Simulation summary

[r2SCAN+rVV10] C19H10O3 (P-1): hole eff. mass (9° from [01−1]) = 2.3 m₀, hole eff. mass (10° from [1−1−1]) = 2.7 m₀, hole eff. mass (27° from [111]) = 3.0 m₀